HSE06 run on ordered Cd0.75Hg0.25Se (P-43m, no. 215) (remark: doubtful: it includes the strain energy of another functional's geometry) finished: energy of mixing from HgSe and CdSe in the F-43m structure = 3.709 meV/atom